| formula | symmetry | case | functional | calculated band gap [eV] |
|---|---|---|---|---|
| niobium tungsten selenide (Nb2WSe6) | C2/m | - | DFT-r2SCAN | 0.0 |
| Ru2YGeSi | I4mm | (100) face, slab thickness = 6.2 Å | DFT (LDA) | 0.0 |